When Zn₅NiTi₂ (space group I4/mmm) (under biaxial strain of +1% in the (110) plane) is calculated with HSE06, the density of states within about 0.2 eV of the Fermi energy is 0.475 states/eV per atom, the E_strained − E_unstrained is 1.164 meV atom⁻¹ and the mean in-plane stress (negative in compression) is 1.364 GPa.